DFT results

crystal  space group  system  method  remark  result
monoclinic HfO$_{2}$  P2$_{1}$/c, #14  point defect Ta$_{\mathrm{Hf}}$, energetically preferred configuration in each charge state  HSE06  not checked against measurements  (0/+1) thermodynamic transition level above the valence band edge 4.56 eV; pressure coefficient of the (+1/0) transition level relative to the valence band maximum 14 meV/GPa; pressure coefficient of the (+1/0) transition level relative to the conduction band, as depth below the CBM -13 meV/GPa
H⁻ formation from gaseous GeH$_{3}$(NH$_{2}$) by electron-induced ion-pair dissociation, leaving GeH$_{2}$(NH$_{2}$)⁺  -  -  ωB97M-V//ωB97X-D3(BJ)  not checked against measurements  0 K thermochemical limit for the reaction 9.45 eV